Simulation summary

formula & space group & case & theory & defect formation energy [eV] \\
\hline
ε-TaN & #189 & neutral vacant tantalum site (VTa) (3-fold site), 36-atom simulation cell, Ta-rich chemical potentials & PET-OMat-S (machine-learned potential) & 3.22 \\
quaternary Heusler AlCoFeV & - & neutral vacant cobalt site (Va$_{\mathrm{Co}}$), 32-atom cell, μ$_{i}$ = μ$_{i}$(pure element) & MACE-MPA-0 (machine-learned potential) & 1.43 \\
AlIn$_{4}$As$_{2}$Sb$_{3}$ & #8 & neutral aluminum self-interstitial (Al$_{\mathrm{i}}$), 30-atom cell, μ$_{i}$ = μ$_{i}$(pure element) & DFT (PBEsol) & 1.58 \\
Si3Ge2Sn & P3m1 & neutral Si vacancy (next to 1 Si and 3 Sn), 24-atom cell, from the pure elements & PET-OMat-S (machine-learned potential) & 1.40 \\